DFT results

| crystal | space group | case | theory | remark | result |
|---|---|---|---|---|---|
| barium strontium arsenide BaSr2As2 | P-3m1, #164 | - | DFT-LDA | - | CBM effective mass 0.63 m₀ |
| ordered MoS0.5Se0.5Te | R3m, #160 | +2.4% biaxial strain in the (0001) plane | revPBE0 | - | theoretical direct gap Eg,dir 1.884 eV |
| calcium aluminum bismuth oxide Ca2AlBiO6 | I4/m, #87 | - | GGA-PBEsol | - | low-frequency dielectric constant 35.4 |
| hafnium iridium antimonide HfIrSb | F-43m, #216 | on the lattice of TiIrSb | HSE | - | lowest ω_opt(Γ) (< 0 if imaginary) 192.8 cm^-1 |
| ordered Ca0.25Sr0.75S | P4/mmm, #123 | - | PET-OMAD-S (machine-learned potential) | without LO-TO splitting | highest-frequency Γ mode without LO–TO splitting 276 cm^-1 |
| Cs2PtF4Cl2 | I4/mmm, #139 | - | r²SCAN | doubtful: two programs disagree under PBEsol | lattice parameter c 8.311 Å |
| LiICl2 | R-3m, #166 | - | HSE | - | ΔHf -0.85 eV atom⁻¹ |
| ordered Cs0.5Rb0.5NaSe | P4mm, #99 | - | DSH | - | theoretical energy band gap 3.88 eV |
| intermetallic ScPt3Al2 | P4/mmm, #123 | on the lattice of ScIr3Al2 | DFT-LDA | - | near-Fermi-level density of states (DOS, window half-width ≈ 0.2 eV) 0.407 states/eV per atom |
| aluminum tantalum oxide AlTaO4 | C2/c, #15 | - | AM05 | - | theoretical direct gap Eg,dir 3.290 eV |
| Li3Ti3Ir3Sn2Si | Imm2, #44 | - | DFT-LDA | - | ΔHf -0.79 eV atom⁻¹ |
| GaAsO4 | Cmmm | - | GGA-PBEsol | without LO-TO splitting | highest-frequency Γ mode without LO–TO splitting 798 cm^-1 |
| yttrium gallium hydride YGaH6 | R-3m, #166 | +2% biaxial strain in the (0001) plane | GGA-PBEsol | - | near-Fermi-level density of states (DOS, window half-width ≈ 0.2 eV) 0.106 states/eV per atom; strain energy 3.414 meV per atom; ⟨σ∥⟩ (tension positive) 3.304 GPa |
| ordered Mg0.5Zn0.5O | I4_1/amd, #141 | at 7.5 GPa | GGA-PBEsol | without LO-TO splitting | highest-frequency Γ mode without LO–TO splitting 526 cm^-1 |
| SrCd2PtPb | I4mm | - | HSE | - | theoretical energy band gap 0.00 eV |
| Pb4SSe2Te | P2/m | +0.8% biaxial strain in the (001) plane | BEEF-vdW | - | theoretical energy band gap 0.45 eV |